hybrid DFT (HSE06) gives MgYAlSn2 (space group P3m1) (in the MgYAlGe2 lattice) (remark: without LO-TO splitting) a maximum zone-center phonon frequency (no LO-TO splitting) of 326 cm-1.